| Crystal | Case | Theory | Remark | Potential energy U, with U = 0 for the slab at rest and the projectile infinitely far away [eV] |
|---|---|---|---|---|
| α-cristobalite SiO2(101) with 4.9 Si-H per nm² | one impact of a neutral 25 eV Ar atom, incident along the normal, aimed at a point 0.1 Å from the highest Si atom, on a line that passes 0.68 Å from H 1.3 Å above the top and 0.10 Å from Si at the top, slab at 0 K, at the moment of the greatest force on the projectile | PBEsol on r2SCAN geometries | not checked against measurements; one trajectory, not a mean | 12.97 |
| β-Si3N4(0001) (6.0 NH2/nm², 6.0 NH/nm²) after adding 2.7 HCl/nm² | one impact of a neutral 25 eV Ar atom, incident along the normal, aimed at a point 0.1 Å from the highest Si atom, on a line that passes 1.66 Å from H 4.3 Å above the top and 1.73 Å from N 3.3 Å above the top, slab at 0 K, at the moment of the greatest force on the projectile | DFT (r2SCAN) | not checked against measurements; one trajectory, not a mean | 8.19 |